Simulation summary

| Compound | Space group | System | Functional | Remark | Substitution energy [eV] |
|---|---|---|---|---|---|
| Al7P6As | Imm2, orthorhombic | tin incorporated on the aluminum sublattice (SnAl) (site 1 of 4), 1-in-14 replacement | BLYP | doubtful: it includes the strain energy of another functional's geometry | 2.77 |
| Rb2Ag4S3 | C2/m, monoclinic | iodine incorporated on the sulfur sublattice (IS) (site 3 of 3), 1-in-12 replacement | PET-OMat-S+D3(BJ) (machine-learned potential) | - | 0.11 |
| ScInGaN3 | Cc, monoclinic | titanium incorporated on the scandium sublattice (TiSc), 1-in-6 replacement | DFT (r2SCAN) | - | 1.37 |
| V3Co | Pm-3n, cubic | iron incorporated on the vanadium sublattice (Fe_V), 1-in-24 replacement | r2SCAN-L | doubtful: it includes the strain energy of another functional's geometry | 0.56 |
| ordered Cd0.8Zn0.2S0.8Te0.2 | R3m, rhombohedral | copper incorporated on the cadmium sublattice (CuCd) (site 4 of 4), 1-in-16 replacement | r2SCAN+D4 | - | 1.38 |
| CaV2O5 | Pmmn | Ir substituting for V, 1 in 8 | DFT (PBEsol) | - | 6.60 |
| NbVC | P3m1, trigonal | sulfur incorporated on the carbon sublattice (S_C) (next to 6 V), 1-in-12 replacement | SOGGA11 | doubtful: it includes the strain energy of another functional's geometry | 0.34 |
| BaP10 | Cmc2_1, orthorhombic | antimony incorporated on the phosphorus sublattice (SbP) (site 6 of 8), 1-in-60 replacement | r2SCAN+rVV10 | - | 0.90 |
| Mg2WRh3 | P4/mmm, tetragonal | ruthenium incorporated on the rhodium sublattice (RuRh) (next to 8 Mg and 4 Rh), 1-in-12 replacement | rev-vdW-DF2 | doubtful: it includes the strain energy of another functional's geometry | 0.72 |
| Sr2AuIn3 | Cm, monoclinic | thallium incorporated on the indium sublattice (TlIn) (site 3 of 3), 1-in-12 replacement | mBEEF | doubtful: it includes the strain energy of another functional's geometry | 0.23 |
| MnFeGe | Pmmn, orthorhombic | aluminum incorporated on the iron sublattice (AlFe), 1-in-8 replacement | r2SCAN+rVV10 | doubtful: it includes the strain energy of another functional's geometry | 0.66 |
| K4Re2OCl10 | Fmmm | Tc substituting for Re, 1 in 4 | DFT (r2SCAN) | not the ground state; doubtful: the cells may be in different spin or electronic states, so their differences needn't come from the stated change | -1.39 |
| Y6MoO12 | R-3, rhombohedral | selenium incorporated on the oxygen sublattice (SeO) (next to 4 Y), 1-in-36 replacement | hybrid DFT (HSE06) | doubtful: the cell isn't fully relaxed | 5.73 |
| HgZn3Te4 | Pmm2 | Br substituting for Te (next to 2 Hg and 2 Zn), 1 in 16 | DFT (PBEsol) | doubtful | 0.09 |
| La9Al3N2 | P-3m1, trigonal | gallium incorporated on the aluminum sublattice (GaAl) (site 2 of 2), 1-in-6 replacement | DFT (PBEsol) | - | -0.33 |
| HfRhGe | P31m, trigonal | gallium incorporated on the germanium sublattice (GaGe) (next to 3 Hf and 6 Rh), 1-in-9 replacement | AM05 | doubtful: it includes the strain energy of another functional's geometry | 0.05 |
| FePt2Ni | P4/mmm, tetragonal | cadmium incorporated on the iron sublattice (CdFe), 1-in-8 replacement | hybrid DFT (HSE06) | - | 0.49 |
| Mn2Co21B6 | Fm-3m, cubic | nickel incorporated on the cobalt sublattice (NiCo) (3-fold site), 1-in-21 replacement | r2SCAN+rVV10 | doubtful: it includes the strain energy of another functional's geometry | -0.30 |
| Zr2Ti3Ir | R-3m | Hf substituting for Ti, 1 in 12 | PET-OMat-S (machine-learned potential) | - | 0.34 |
| Ti3Ir2In3 | P-62m, hexagonal | niobium incorporated on the titanium sublattice (NbTi), 1-in-9 replacement | hybrid DFT (HSE06) | - | 0.96 |
| ordered Mg1.5Zn0.5SnO3 | Pm, monoclinic | nitrogen incorporated on the oxygen sublattice (NO) (next to 1 Mg and 3 Sn), 1-in-24 replacement | rVV10 | - | 4.26 |
| CmSe2 | P4/nmm, tetragonal | arsenic incorporated on the selenium sublattice (AsSe) (8-fold site), 1-in-16 replacement | DFT (r2SCAN) | - | 0.03 |
| Hf4Mn | I4/m | Ti substituting for Hf, 1 in 20 | DFT (r2SCAN) | - | -0.01 |
| Sr2Au3Ga4Sb | C222, orthorhombic | zinc incorporated on the gallium sublattice (ZnGa) (site 1 of 3), 1-in-12 replacement | DFT (PBEsol) | - | 0.33 |
| MgLaRhSi2 | I-4m2 | Ge substituting for Si, 1 in 10 | DFT (PBEsol) | - | 0.03 |
| ZrCo3Si2 | P6/mmm, hexagonal | gallium incorporated on the silicon sublattice (GaSi), 1-in-12 replacement | r2SCAN+SOC | doubtful: it includes the strain energy of another functional's geometry | 1.13 |
| Ba2HfSe4 | P2_1/m, monoclinic | tantalum incorporated on the hafnium sublattice (TaHf), 1-in-4 replacement | PET-OMat-S (machine-learned potential) | - | 1.94 |
| MgHg2Zn2Se5 | I-4m2 | Cd substituting for Zn, 1 in 10 | DFT (r2SCAN) | - | 0.11 |
| MgPb6S7 | P-1 | Te substituting for S (site 4 of 4), 1 in 14 | hybrid DFT (HSE06) | doubtful: it includes the strain energy of another functional's geometry | 0.66 |
| AgHg2AlTe4 | I-42m, tetragonal | gold incorporated on the mercury sublattice (AuHg), 1-in-8 replacement | PET-OMat-S (machine-learned potential) | - | 0.37 |
| ordered LiCl0.75Br0.25 | Pm-3m, cubic | silver incorporated on the lithium sublattice (AgLi) (next to 6 Cl), 1-in-16 replacement | DFT (PBEsol) | - | 3.00 |
| ordered Ba2.5Sr2.5Mg | C2/m, monoclinic | sodium incorporated on the strontium sublattice (NaSr) (13-fold site), 1-in-15 replacement | vdW-DF3-opt1 | doubtful: it includes the strain energy of another functional's geometry | 0.22 |